* Co2Pt2Ni3 (R3m): EAM (force field) volume per atom 12 A^3/atom
* Y4SiGeTe2 (Cmmm, no. 65): DFT-LDA calculated band gap 0.0 eV
* SrNiF4 (Cmcm, no. 63), fixed SrHgF4 cell: DFT (r2SCAN) maximum atom-resolved spin moment 1.813 μ_B
* MnCoPdAu6 (Cm, no. 8): DFT (r2SCAN) E_form -0.1 eV/atom
* SrPtSn (P2_13, no. 198): MACE-MPA-0 (machine-learned potential) (remark: without LO-TO splitting) maximum zone-center phonon frequency (no LO-TO splitting) 181 cm^-1
* Hf2TlC (P63/mmc), -1.5% uniaxial strain along [0001]: v2-sregTM density of electronic states g(E) within roughly 0.2 eV on either side of the Fermi level 0.248 states/eV per atom
* NbNO2F6 (C2/m, no. 12): r2SCAN+D3(BJ) (remark: doubtful) volume per atom 13 A^3/atom
* ordered NbS1.5Te0.5, ultrathin sheet, +0.8% uniaxial strain along the shortest lattice vector: DFT (r2SCAN) lattice parameter a 3.465 Å, cell length b 5.936 Å, mean nearest-neighbor separation 2.526 Å, distance between the outermost atomic planes 3.488 Å, shortest S–X distance (X in the first shell) 2.458 Å, longest S bond length in the first coordination shell 2.491 Å